Si2Cl6 adsorbed on Co/Si-terminated CoSi(100) precovered with 20.5 Co per nm², 1.17 nm² cell | rev-vdW-DF2 (remark: it may split as it lands) | shortest Cl–Co bond length between adsorbate and surface: 2.40 angstrom | longest Cl–Si bond in the adsorbed species: 2.09 angstrom | Si-Si bond length of the adsorbed species: 2.36 angstrom